Computed values

crystal	symmetry	theory	refractive index anisotropy (Δn)	RI
orthorhombic ReO2N	#63	r2SCAN, of the electrons alone, at long wavelengths	1.446	2.476
tetragonal Cu2ZnTiS4	#82	r2SCAN, of the electrons alone, at long wavelengths	0.029	3.228
monoclinic Sc(SCN)S	#11	r2SCAN, of the electrons alone, at long wavelengths	0.487	2.175
SbAsO4	Pnma	HSE06, of the electrons alone, at long wavelengths	0.220	1.807